Simulation summary

DFT (PBEsol) predicts that a bismuth substitutional on tin (BiSn) in tin tungsten oxide SnWO5 (C2) (1 in every 4 substituted) (remark: doubtful) has a net spin magnetisation per cell of 0.197 μ_B and a maximum spin magnetic moment on a single atom of 0.038 μ_B.
DFT (PBEsol) gives a magnesium substitutional on titanium (MgTi) in Ti2GaC MAX phase (1 in every 16 substituted) a near-Fermi-level density of states (DOS, window half-width ≈ 0.4 eV) of 0.426 states/eV per atom.
WC gives the (100) surface of Sc2Pt5Zn (Pbam) (11.1 Å film) a near-Fermi-level density of states (DOS, window half-width ≈ 0.2 eV) of 0.329 states/eV per atom.
r2SCAN+D3(BJ) gives a neutral gallium-on-selenium antisite defect (GaSe) (site 6 of 6) in In7GaTe2Se6 (P3m1) (48-site supercell) a net spin magnetisation per cell of 1 μ_B and a maximum spin magnetic moment on a single atom of 0.181 μ_B.
LDA+U predicts that a copper substitutional on calcium (CuCa) in Ca3PBr3 (Pm-3m) (16.7% Cu doping) (remark: doubtful) has a net spin magnetisation per cell of 0.000 μ_B and a maximum spin magnetic moment on a single atom of 0.000 μ_B.
MS0 predicts that a zinc substitutional on iridium (ZnIr) in B2 IrAl (1 in every 16 substituted) has a near-Fermi-level density of states (DOS, window half-width ≈ 0.4 eV) of 0.223 states/eV per atom.
hybrid DFT (HSE06) gives a neutral tin-on-lead antisite defect (SnPb) (site 2 of 3) in Pb3SnSe2Te2 (P4mm) (32-site supercell) a calculated largest spacing between adjacent energy levels near the Fermi level of 0.308 eV and a calculated HOMO-LUMO gap of 0.308 eV.
rMS-RPBEl gives Ga3AlP3As (Pm) a formation energy from the elements of -0.44 eV/atom.
MACE-MPA-0 (machine-learned potential) predicts that the (11-20) surface of Fe-Ir compound FeIr2 (P-3m1) (6.7 Å thick film) has a surface energy γ of 2.69 J m-2.
OFR2 gives the Sr-In compound Sr2In (P31m) a near-Fermi-level density of states (DOS, window half-width ≈ 0.4 eV) of 0.919 states/eV per atom.
DFT (PBEsol) gives SiGe3 (I-42d) a formation energy from the elements of 0.01 eV/atom.
TASK predicts that the (11-20) surface of barium manganese platinum oxide BaMnPtO6 (P312) (7.7 Å thick film) has a maximum spin magnetic moment on a single atom of 3.037 μ_B.
r2SCANh predicts that the rubidium potassium fluoride Rb4KF5 (I4/m) has a calculated largest spacing between adjacent energy levels near the Fermi level of 7.387 eV and a calculated HOMO-LUMO gap of 7.387 eV.
hybrid DFT (HSE06) predicts that a two-dimensional structure of lead tin selenide PbSnSe2 (R3m) (3 ML) (remark: doubtful) has a vacuum work function of 5.62 eV.
hybrid DFT (HSE06) gives the (010) surface of AuAsTe (Cm) (6.0 Å thick film) a CBM depth below vacuum of 4.88 eV.
r2SCAN+rVV10 predicts that the (100) surface of SrPdAuAs2 (P4/nmm) (8.9 Å film) has a near-Fermi-level density of states (DOS, window half-width ≈ 0.2 eV) of 0.375 states/eV per atom.
DFT (r2SCAN) gives the (100) surface of La3Bi7 (Cmmm) (9.7 Å film) a near-Fermi-level density of states (DOS, window half-width ≈ 0.2 eV) of 0.460 states/eV per atom.
SCAN predicts that the (100) surface of lithium gold sulfide LiAuS2 (C2/m) (10.1 Å thick film) has a calculated Eg of 0.87 eV.
DFT (PBEsol) gives CsHgBrICl (P2_1/m) an average volume per atom of 42.0 Å³/atom.
SOGGA11 predicts that the rhodium manganese selenide RhMn3Se8 (P-3m1) has a magnetization M of 0.70 Bohr magnetons per atom.
DFT (PBEsol) gives Si4CSn3 (Cm) a formation energy from the elements of 0.25 eV/atom.
hybrid DFT (HSE06) gives Pb7S5SeTe (Cm) a calculated largest spacing between adjacent energy levels near the Fermi level of 0.846 eV and a calculated HOMO-LUMO gap of 0.846 eV.
rev-vdW-DF2 gives BiSbSSeTe (Pm) a formation energy from the elements of -0.31 eV/atom.
WC gives Sr2Si2S5O (I4/mmm) (remark: doubtful: it includes the strain energy of another functional's geometry) a formation energy from the elements of -1.34 eV/atom.